A Zn atom (bonded to 5 O; to 6 O without the defect; 3.41 Å from the defect) at interstitial H (charge -1; as a hydroxyl; nearest metals Zn at 2.2 Å, Zn at 2.4 Å, Zn at 2.5 Å, Zn at 2.5 Å and Zn at 2.6 Å) in amorphous indium-zinc oxide (1:2 In:Zn) was studied in LAK on r2SCAN geometries (remark: such values missed their lab check; a learned potential made the glass; it may ionize in a larger cell; metals trap two of the electrons, and in HSE06 such forms are almost never as stable as charge +1; includes a lasting rearrangement of the glass), where its C_Q(⁶⁷Zn) equals 18.7 MHz.

Within r2SCAN, a Zn atom (bonded to 3 O and 1 H; to 4 O without the defect; 1.86 Å from the defect) at an O vacancy holding two H (charge +2; as one H on metal and a hydroxyl; the missing O was bonded to 1 Ga and 3 Zn; nearest metals Ga at 1.8 Å, Zn at 1.9 Å, Zn at 2.5 Å, Ga at 3.2 Å and Zn at 3.2 Å) in amorphous gallium-zinc oxide (1:5 Ga:Zn) (remark: such values missed their lab check; a learned potential made the glass) is found to have a C_Q(⁶⁷Zn) of -35.4 MHz and a quadrupolar asymmetry parameter ηQ of 0.36.

Within LAK on r2SCAN geometries, a Zn atom (with a share of the trapped electrons; neighbours O at 1.97, 2.08 and 2.19 Å; nearest metal Ga at 2.56 Å; 1.3 Å from the defect) at an O vacancy (charge 0; the missing O was bonded to 1 Ga and 2 Zn; nearest metals Zn at 1.3 Å, Ga at 1.6 Å, Ga at 2.8 Å, Zn at 2.9 Å and Zn at 3.4 Å) in amorphous oxide with a metal composition of In:Ga:Zn = 1:3:6 (remark: such values missed their lab check; a learned potential made the glass) is found to have a C_Q(⁶⁷Zn) of -23.0 MHz and a quadrupolar asymmetry parameter ηQ of 0.59.

Within LAK on r2SCAN geometries, a Zn atom (bonded to 4 O; 2.46 Å from the defect) at interstitial H (charge +1; as a hydroxyl; nearest metals Zn at 2.3 Å, Zn at 2.5 Å, Ga at 2.6 Å, Zn at 2.8 Å and Zn at 2.9 Å) in amorphous Ga-Zn oxide (Ga:Zn = 1:2) (remark: such values missed their lab check; a learned potential made the glass) is found to have a C_Q(⁶⁷Zn) of 26.8 MHz.